Calculated properties

compound & symmetry & theory & computed smallest direct gap [eV] \\
\hline
C18H22As2O4 & P-1 & B3PW91 & 4.066 \\